Computed values

Q: What does HSE06 give for a substitutional oxygen atom next to a substitutional sulfur atom in cubic C (space group Fd$\bar{3}$m, no. 227) (most stable configuration of each charge state)?
A: The minimum eigenvalue of the elastic dipole tensor P(q = +2), electron chemical potential at the VBM (positive for a defect that expands the host) is 19.6 eV, the elastic dipole P$_{mid}$ (intermediate eigenvalue, positive for outward expansion of the crystal), charge +2, E$_{F}$ = VBM is 19.6 eV and the largest principal value of the elastic dipole tensor in charge state +2 with the Fermi level at the VBM (positive for lattice expansion) is 48.7 eV.